DFT results

Compound  Space group  Functional  Remark  Result
Rb$_2$NpCl$_6$  Fm$\bar{3}$m  r²SCAN+rVV10  -  valence-band effective DOS at 300 K 6.3e+20 cm⁻³; VB1–VB2 splitting in the spin channel of the VBM 0.00 eV; energy separation between the spin-up and spin-down valence-band maxima 1.25 eV
Ca$_2$YZn$_2$  P4/mbm  DFT (r2SCAN)  -  shear modulus μ 20.9 GPa; elastic modulus 53.0 GPa; Poisson coefficient 0.27; crystal density 3.64 g/cm^3; bulk modulus B 37.9 GPa; universal anisotropy index A^U 0.51
CaCuSi$_3$  I4mm  DFT (r2SCAN)  -  average net Bader charge per Ca atom 1.41 e; average net Bader charge per Cu atom -0.54 e; average net Bader charge per Si atom -0.29 e
Y$_2$ScIn$_2$  P4/mbm  DFT (r2SCAN)  -  ΔE$_f$ -0.5 eV atom⁻¹
YbNi$_2$Ge$_2$  I4/mmm  DFT (r2SCAN)  metallic, and in good metals electrons carry most of the heat  Pugh's ratio B/G 2.38; longitudinal sound velocity 4.38 km s⁻¹; shear sound velocity 2.28 km s⁻¹; Debye-averaged speed of sound 2.55 km s⁻¹; Debye temperature θ$_D$ 302 K; minimum phonon thermal conductivity 0.79 W/(m·K)
Sr$_3$In$_9$Ge$_2$  Immm  DFT (r2SCAN)  -  imaginary part of the interband dielectric function at 3 eV 13; imaginary part of the interband dielectric function at 5 eV 3.6
Pt$_9$Ga$_2$Sb  P4/mmm  DFT (r2SCAN)  -  Pt 5d partial density of states at the Fermi level per eV per Pt atom 0.57; Ga 4s partial density of states at the Fermi level per eV per Ga atom 0.001; Ga 4p partial density of states at the Fermi level per eV per Ga atom 0.023; Sb 5s partial density of states at the Fermi level per eV per Sb atom 0.002; Sb 5p partial density of states at the Fermi level per eV per Sb atom 0.071
Rb4Y3UTe8  R-3m  r²SCAN+rVV10  -  ΔE$_f$ -1.6 eV atom⁻¹
NbPt$_2$Zn  P4/mmm  DFT (r2SCAN)  -  minimum platinum–zinc bond distance d$_{min}$ 2.68 Å; minimum niobium–platinum bond distance d$_{min}$ 2.82 Å
Cs$_2$SiTe$_4$  C2/m  r²SCAN+rVV10  -  electron effective mass along [010] 0.50 m0; conduction-band effective mass at 5° from the c axis 1.0 m0; CB effective mass m$_e$* at 5° from the a* direction 2.5 m0
NaLiThF6  P42nm  DFT (r2SCAN)  -  in-plane (ab) electron effective mass 11 m0
Y$_3$S$_2$  R$\bar{3}$c  DFT (r2SCAN)  -  net magnetization 0.0 μ_B/atom